Calculated properties

| formula | case | method | remark | result |
|---|---|---|---|---|
| β-silicon nitride | substitutional Rh on the Si site (Rh_Si), N↑ − N↓ equivalent to 1 μB at q = 0 and 2 μB at q = -1 | r2SCAN | from an extrapolated curve; such barriers missed their lab check, and real ones can be far lower | ΔEb for hole capture, q = -1 (classical, from potential energy curves along the configuration coordinate) 0.55 eV |
| amorphous InGaZnO4 | O atom (bonded to 4 Zn; 3.27 Å from the defect) at an O vacancy (charge +2; the missing O was bonded to 2 In and 2 Zn; nearest metals Zn at 2.2 Å, In at 2.4 Å, In at 2.4 Å, Ga at 3.0 Å and Zn at 3.5 Å) | LAK on r²SCAN geometries | such values missed their lab check; a learned potential made the glass; includes a lasting rearrangement of the glass | ¹⁷O QCC (C_Q) 2.61 MHz |